DFT results

| Compound | Space group | Method | CBM effective mass [m_0] |
|---|---|---|---|
| wurtzite AlN | P63mc | DFT-PBEsol | 0.29 |